First-principles data

formula & symmetry & theory & min. optical phonon freq. at Γ (imag. as negative) [1/cm] \\
\hline
Na4SrP2 & R-3m & DFT-HSE06 & 82.63 \\